First-principles data

When LiRbH₂Cl₄ [I222] is calculated with AM05, the calculated electronic band gap is 5.45 eV.
We ran PBEsol on a (010) film of Y3Au2Zn3 (about 10 Å thick (on the ordered crystal's own axes)) and found that its mean density of states in a window of roughly ±0.2 eV centred on E_F is 0.901 states/eV per atom.
We ran PBEsol on Nb3VO8 [Pm] and found that its mean density of states in a window of roughly ±0.4 eV centred on E_F is 0.510 states/eV per atom, its spin polarization near the Fermi level is 7.07 % and its highest spin moment of any atom is 1.440 Bohr magnetons.
When Al₂PdRu [Cmmm] is calculated with PET-OMAD-S (machine-learned potential), the volume per atom is 13.5 Å³/atom.
When CdK₂GeO₄ [I4̄] is calculated with SevenNet-0 (machine-learned potential) (remark: doubtful: it relaxed to a cell whose proportions differ from the given one's by over 8%; without LO-TO splitting), the ω_max(Γ) is 698 cm⁻¹.
We ran PET-OMat-S (machine-learned potential) on a neutral S-site vacancy (site 1 of 3) in Cd₃MgS₃Se [P3m1] (32-atom supercell, referenced to the pure elements) and found that its energy of formation is 3.52 eV.
We ran r2SCAN on the (010) facet of SnPbS₂ [C2/m] (8.2-Å-thick slab) and found that its ionisation energy is 4.84 eV.
We ran LDA on a free-standing 2D crystal of MoTaS₃Te [P2/m] (1-layer) (remark: doubtful) and found that its work function Φ is 5.10 eV.